DFT results

Within DFT-r2SCAN, BaGeTeO<sub>6</sub> (P-6c2) is found to have a ρ of 5.46 g/cm3, an energy relative to competing phases of -62 meV/atom and a cohesive energy E<sub>c</sub> of 4.76 eV atom⁻¹.